{"compound": "AsCd2EuSb", "space_group": "P-3m1", "system": "2 + 2 superlattice", "method": "PBE", "volume [Å³ per atom]": 27.9}
{"compound": "CHfNZr", "space_group": "P3m1", "system": "4 + 4 superlattice", "method": "PBEsol", "volume [Å³ per atom]": 12.1}
{"compound": "AgCo", "space_group": "P-6m2", "method": "PET-OMat-S (machine-learned potential)", "formation energy [eV per atom]": 0.44}
{"compound": "Hf2Co4SiGe", "space_group": "P4/mmm", "system": "1 + 1 superlattice", "method": "MACE-MPA-0 (machine-learned potential)", "shear modulus (Hill average) [GPa]": 71.62, "Young's modulus (Hill average) [GPa]": 190.4, "elastic constant C11 [GPa]": 261.9, "elastic constant C12 [GPa]": 136.2, "elastic constant C13 [GPa]": 141.8, "elastic constant C33 [GPa]": 312.6}